At the r2SCAN level, Cr substituting for V (next to 1 Rh and 13 V) in V7Rh (I4/mmm) (1 in 28) shows a density of states within about 0.4 eV of the Fermi level of 0.924 states/eV per atom.
At the HSE12 level, a Sc-for-Y substitution in trigonal intermetallic YIrZn (No. 157) (1 in every 9 substituted) shows a density of states within about 0.4 eV of the Fermi level of 0.355 states/eV per atom.
According to MS1, a neutral Al-on-Co antisite in orthorhombic intermetallic CoAl3 (No. 63) (24 atoms per supercell) has a density of states within about 0.4 eV of the Fermi level of 0.331 states/eV per atom.
At the LDA level, Ba2BiAs5 (Cm) shows a density of states within about 0.4 eV of the Fermi level of 0.184 states/eV per atom.
At the r2SCAN level, trigonal intermetallic Y3Au2Ag3 (No. 157) shows a density of states within about 0.4 eV of the Fermi level of 0.606 states/eV per atom.
At the WC level, PdRu6 (C2/m) shows a density of states within about 0.4 eV of the Fermi level of 1.111 states/eV per atom.
At the HSE06 level, a neutral Ga vacancy (site 1 of 3) in tetragonal intermetallic Ba2MgZn3Ga4 (No. 115) (30 atoms per supercell) shows a density of states within about 0.4 eV of the Fermi level of 0.431 states/eV per atom.
According to BEEF-vdW, a Ti-for-Sc substitution in orthorhombic intermetallic ScZnGaAl (No. 47) (1 in every 8 substituted) has a density of states within about 0.4 eV of the Fermi level of 0.325 states/eV per atom.
According to TASK, TaNb2WS8 (Imm2) has a density of states within about 0.4 eV of the Fermi level of 0.496 states/eV per atom.
According to MN15-L, a neutral Au vacancy (14-fold site) in rhombohedral intermetallic Mg2Au4CuSn (No. 166) (32 atoms per supercell) has a density of states within about 0.4 eV of the Fermi level of 0.280 states/eV per atom.
At the PBEsol level, an Ir-for-Mn substitution in cubic intermetallic MnAl (No. 221) (1 in every 16 substituted) shows a density of states within about 0.4 eV of the Fermi level of 0.919 states/eV per atom, a spin polarisation near the Fermi level of -75.33 %, a net spin moment of the cell of 27.27 μB and a largest spin moment on one atom of 1.939 μB.
According to HSE06, In substituting for Ga (site 3 of 3) in La2IrPt3Ga4 (C222) (1 in 12) has a density of states within about 0.4 eV of the Fermi level of 0.463 states/eV per atom.
At the HSE06 level, a neutral C interstitial in MgAg8Sn2 (P-1) (33-atom cell) shows a density of states within about 0.4 eV of the Fermi level of 0.242 states/eV per atom.
According to r2SCAN, a neutral In vacancy in orthorhombic copper indium silicide Cu6InSi (No. 25) (32 atoms per supercell) has a density of states within about 0.4 eV of the Fermi level of 0.302 states/eV per atom.
At the r2SCAN level, a Zr-for-Ti substitution in cubic titanium zinc nitride Ti3Zn3N (No. 227) (1 in every 12 substituted) shows a density of states within about 0.4 eV of the Fermi level of 0.685 states/eV per atom.
According to PBEsol, a neutral Si vacancy in tetragonal chromium manganese silicide CrMn2Si (No. 123) (32 atoms per supercell) has a density of states within about 0.4 eV of the Fermi level of 0.908 states/eV per atom.
According to r²SCAN+D3(BJ), tetragonal yttrium titanium indium nitride Y2TiInN (No. 123) has a density of states within about 0.4 eV of the Fermi level of 0.408 states/eV per atom, a spin polarisation near the Fermi level of 11.57 % and a largest spin moment on one atom of 0.940 μB.
According to HSE06, Ta substituting for Sc in rock-salt ScS (Fm-3m) (1 in 16) has a density of states within about 0.4 eV of the Fermi level of 0.440 states/eV per atom.
According to mBEEF, the neutral Rh self-interstitial in monoclinic magnesium rhodium aluminum germanide Mg2RhAl4Ge2 (No. 12) (36 atoms per supercell) has a density of states within about 0.4 eV of the Fermi level of 0.201 states/eV per atom.
According to PBEsol, an As-for-Nb substitution in A15 Nb3Al (1 in every 24 substituted) has a density of states within about 0.4 eV of the Fermi level of 1.032 states/eV per atom.
According to r2SCAN, a Tl-for-In substitution in tetragonal intermetallic Mg9InSn2 (No. 123) (1 in every 4 substituted) has a density of states within about 0.4 eV of the Fermi level of 0.360 states/eV per atom.
At the LDA level, hexagonal intermetallic ZrZn3 (No. 194) shows a density of states within about 0.4 eV of the Fermi level of 0.404 states/eV per atom.
At the PBEsol level, orthorhombic lanthanum cobalt bismuth antimonide La4CoBiSb (No. 38) shows a density of states within about 0.4 eV of the Fermi level of 0.705 states/eV per atom, a shear modulus (Hill average) of 23.52 GPa, a Young's modulus (Hill average) of 61.35 GPa, a highest zone-centre vibration of the computed cell of 150.9 cm⁻¹, an energy of mixing from La4CoBi2 and La4CoSb2 in the Cmmm structure of 0.611 meV/atom and a Poisson's ratio (Hill average) of 0.304.
According to r2SCAN, trigonal Y3IrPdAgIn3 (No. 143) has a density of states within about 0.4 eV of the Fermi level of 0.516 states/eV per atom.
According to r2SCAN, monoclinic Sr2Pd2Si3Ge3 (No. 5) has a density of states within about 0.4 eV of the Fermi level of 0.326 states/eV per atom and an energy of mixing from SrPdSi3 and SrPdGe3 in the I4mm structure of 6.106 meV/atom.
According to optB88-vdW, A15 Ta3Sn has a density of states within about 0.4 eV of the Fermi level of 1.013 states/eV per atom.
At the PBEsol level, IrRh3Co4Al8 (P4/mmm) shows a density of states within about 0.4 eV of the Fermi level of 0.381 states/eV per atom, a spin polarisation near the Fermi level of 5.52 %, a largest spin moment on one atom of 0.234 μB and an energy of mixing from RhCoAl2 and IrCoAl2 in the P4/mmm structure of 3.312 meV/atom.
According to r2SCAN, the neutral Ni self-interstitial in tetragonal barium niobium nickel arsenide BaNbNiAs2 (No. 119) (25 atoms per supercell) has a density of states within about 0.4 eV of the Fermi level of 0.461 states/eV per atom.
According to BEEF-vdW, a W-for-Pu substitution in NaCl-type PuBi (1 in every 16 substituted) has a density of states within about 0.4 eV of the Fermi level of 2.875 states/eV per atom, a spin polarisation near the Fermi level of 90.29 % and a largest spin moment on one atom of 5.281 μB.
According to LDA, orthorhombic MgNi6AsP3 (No. 38) has a density of states within about 0.4 eV of the Fermi level of 0.536 states/eV per atom.
At the PBEsol level, a Hf-for-Sc substitution in rhombohedral scandium bismuth ruthenium oxide ScBiRu2O6 (No. 146) (1 in every 4 substituted) (remark: doubtful: it relaxed to a cell whose proportions differ from the given one's by over 8%) shows a density of states within about 0.4 eV of the Fermi level of 0.532 states/eV per atom.
According to GFN1-xTB (tight binding), a neutral As vacancy (4-fold site) in trigonal AlB3P2As2 (No. 156) (32 atoms per supercell) has a density of states within about 0.4 eV of the Fermi level of 0.192 states/eV per atom.